Computed values

- SnSiO4 (space group F-43m, cubic): DFT (LDA) bulk modulus K 111 GPa